First-principles data

Q: What does DFT (r2SCAN) give for a Sc_Zr center in rhombohedral Mg3ZrCu4 (space group R-3m, #166) (sublattice concentration 1/4)?
A: The electronic DOS in a window of about ±0.4 eV centered on the Fermi energy is 0.422 states/eV per atom.

Task: estimate the DFT-PBEsol result for AuSnSb2 (space group I-42d).
Answer: electronic DOS in a window of about ±0.4 eV centered on the Fermi energy 0.440 states/eV per atom

Q: What does hybrid DFT (HSE06) give for a Rh_Mg⁰ center in cubic MgLaRh4 (space group F-43m, #216) (simulation box of 24 atoms)?
A: The electronic DOS in a window of about ±0.4 eV centered on the Fermi energy is 0.719 states/eV per atom.

Q: What does HSEsol give for a neutral F vacancy in BaO2F (space group R3m) (32-atom cell) (remark: doubtful: the cells may be in different spin or electronic states, so their differences needn't come from the stated change)?
A: The electronic DOS in a window of about ±0.4 eV centered on the Fermi energy is 0.402 states/eV per atom.

Q: What does DFT (r2SCAN) give for a Pb_Sn center in tetragonal CoSn2 (space group I4/mcm, #140) (sublattice concentration 1/16)?
A: The electronic DOS in a window of about ±0.4 eV centered on the Fermi energy is 0.504 states/eV per atom.

Task: estimate the r²SCAN+SOC result for BaAuGe (space group P63/mmc).
Answer: electronic DOS in a window of about ±0.4 eV centered on the Fermi energy 0.671 states/eV per atom

Q: What does LDA (VWN) give for a Fe_Pd center in CsCl-type PdIn (25% Fe-doped)?
A: The electronic DOS in a window of about ±0.4 eV centered on the Fermi energy is 0.368 states/eV per atom, the spin polarization P close to the Fermi level is 1.69 %, the net spin magnetisation per cell is 1.836 μ_B and the largest atomic spin magnetic moment is 2.095 μ_B.

Q: What does LAK give for HfSnSe2Te2 (space group P3m1)?
A: The electronic DOS in a window of about ±0.4 eV centered on the Fermi energy is 0.128 states/eV per atom.

Q: What does rVV10 give for a Cl_Te center in tetragonal CoTe (space group P4/nmm, #129) (sublattice concentration 1/16)?
A: The electronic DOS in a window of about ±0.4 eV centered on the Fermi energy is 1.076 states/eV per atom.

Q: What does TM give for an Ag_Pd center in hexagonal SrPdSb (space group P63/mmc, #194) (sublattice concentration 1/12)?
A: The electronic DOS in a window of about ±0.4 eV centered on the Fermi energy is 0.569 states/eV per atom.

Q: What does DFT (r2SCAN) give for a Li_Ge center in Cr3Si-type V3Ge (sublattice concentration 1/8)?
A: The electronic DOS in a window of about ±0.4 eV centered on the Fermi energy is 1.215 states/eV per atom.

Q: What does hybrid DFT (HSE06) give for a B_C center (site 2 of 8) in trigonal MoSi7C8 (space group P3m1, #156) (12.5% B-doped)?
A: The electronic DOS in a window of about ±0.4 eV centered on the Fermi energy is 0.110 states/eV per atom.

Q: What does DFT-PBEsol give for a v_Al⁰ center (next to 8 Al, 3 Nb and 1 W) in orthorhombic TiNb2WAl12 (space group Cmm2, #35) (simulation box of 48 atoms)?
A: The electronic DOS in a window of about ±0.4 eV centered on the Fermi energy is 0.285 states/eV per atom.

Task: estimate the vdW-DF3-opt1 result for Cd substituting for Nb in Nb2C (space group P-3m1) (1 in 18).
Answer: electronic DOS in a window of about ±0.4 eV centered on the Fermi energy 0.482 states/eV per atom

Task: estimate the DFT (r2SCAN) result for a v_Zr⁰ center in trigonal Zr3CoPtNiAl3 (space group P3, #143) (simulation box of 27 atoms).
Answer: electronic DOS in a window of about ±0.4 eV centered on the Fermi energy 0.570 states/eV per atom

Q: What does DFT (LDA) give for a Pb_Nb center in 1T-NbTe2 (25% Pb-doped)?
A: The electronic DOS in a window of about ±0.4 eV centered on the Fermi energy is 0.542 states/eV per atom.

Task: estimate the v2-sregTM result for a Ge_Sn center in NiAs-type PtSn (25% Ge-doped).
Answer: electronic DOS in a window of about ±0.4 eV centered on the Fermi energy 0.389 states/eV per atom

Q: What does DFT (r2SCAN) give for a Bi_Si center in hexagonal Zr6MnSi2 (space group P-62m, #189) (25% Bi-doped)?
A: The electronic DOS in a window of about ±0.4 eV centered on the Fermi energy is 1.016 states/eV per atom.

Task: estimate the MS-PBEl result for tetragonal ScTi3As2 (space group I4mm, #107).
Answer: electronic DOS in a window of about ±0.4 eV centered on the Fermi energy 0.779 states/eV per atom

Task: estimate the DFT-PBEsol result for rhombohedral BaZrP2 (space group R-3m, #166) (remark: doubtful: the average over energy may be far from the value at the Fermi level itself, and can even change the other way).
Answer: electronic DOS in a window of about ±0.4 eV centered on the Fermi energy 0.238 states/eV per atom

Task: estimate the r²SCAN+rVV10 result for a v_Rh⁰ center (site 1 of 4) in tetragonal Rh9Co2Zn (space group P4/mmm, #123) (simulation box of 48 atoms).
Answer: electronic DOS in a window of about ±0.4 eV centered on the Fermi energy 1.053 states/eV per atom, spin polarization P close to the Fermi level -25.62 %, net spin magnetisation per cell 31.87 μ_B and largest atomic spin magnetic moment 2.261 μ_B

Q: What does r²SCAN+rVV10 give for a Cd_In center in hexagonal ordered Nb2In0.5Ga0.5B (space group P-6m2, #187) (sublattice concentration 1/4)?
A: The electronic DOS in a window of about ±0.4 eV centered on the Fermi energy is 0.323 states/eV per atom.

Q: What does DFT (LDA) give for Hf4NbS10 (space group C2/m)?
A: The electronic DOS in a window of about ±0.4 eV centered on the Fermi energy is 0.283 states/eV per atom.

Task: estimate the DFT-PBEsol result for a Sc_Ag⁰ center in rhombohedral Sc4Pd2AuAg (space group R-3m, #166) (simulation box of 32 atoms).
Answer: electronic DOS in a window of about ±0.4 eV centered on the Fermi energy 0.941 states/eV per atom

Q: What does hybrid DFT (HSE06) give for a neutral Ag vacancy in Ca4AuAg2 (space group R-3m) (28-atom cell)?
A: The electronic DOS in a window of about ±0.4 eV centered on the Fermi energy is 0.581 states/eV per atom.

Task: estimate the hybrid DFT (HSE06) result for a Pt_Al center in cubic PdAl2 (space group Fm-3m, #225) (sublattice concentration 1/32) (remark: doubtful).
Answer: electronic DOS in a window of about ±0.4 eV centered on the Fermi energy 0.310 states/eV per atom

Q: What does DFT-PBEsol give for a B_i⁰ center in tetragonal ordered Hf0.5Zr2Ti0.5Si2 (space group P4/m, #83) (simulation box of 30 atoms)?
A: The electronic DOS in a window of about ±0.4 eV centered on the Fermi energy is 0.652 states/eV per atom.

Q: What does HSE06+D3(BJ) give for a v_Se⁰ center (next to 1 Mo and 2 Re) in orthorhombic Mo3ReS4Se4 (space group Pmm2, #25) (simulation box of 24 atoms) (remark: doubtful: the average over energy may be far from the value at the Fermi level itself, and can even change the other way)?
A: The electronic DOS in a window of about ±0.4 eV centered on the Fermi energy is 0.080 states/eV per atom.

Q: What does hybrid DFT (HSE06) give for a Pt_Pd center in hexagonal CaPd3Au2 (space group P6/mmm, #191) (5.56% Pt-doped)?
A: The electronic DOS in a window of about ±0.4 eV centered on the Fermi energy is 0.351 states/eV per atom.

Q: What does HSE06+D3(BJ) give for TaWMo2Se8 (space group Imm2)?
A: The electronic DOS in a window of about ±0.4 eV centered on the Fermi energy is 0.183 states/eV per atom.

Task: estimate the rev-vdW-DF2 result for a W_Nb center in tetragonal MgNb2Ir2 (space group P4/mbm, #127) (sublattice concentration 1/12).
Answer: electronic DOS in a window of about ±0.4 eV centered on the Fermi energy 0.613 states/eV per atom

Q: What does DFT (r2SCAN) give for a Ge_Si⁰ center in orthorhombic Ba2CuGeSi2 (space group Fmmm, #69) (simulation box of 24 atoms)?
A: The electronic DOS in a window of about ±0.4 eV centered on the Fermi energy is 0.302 states/eV per atom.